Simulation summary

We ran PBEsol on Eu2Li2Te2HF (P-4m2, no. 115) (periodic 1/1 multilayer) and found that its V/N is 20.1 Å³ per atom.

When TiFeIrAl (F-43m, no. 216) is calculated with rMS-RPBEl, the V/N is 13.2 Å³ per atom.

When YNi4In (F-43m, no. 216) is calculated with PET-OMat-S (machine-learned potential), the V/N is 14.5 Å³ per atom.

When Sr2Ag2AsBi (P3m1, no. 156) is calculated with r²SCAN (remark: doubtful), the V/N is 27.7 Å³ per atom.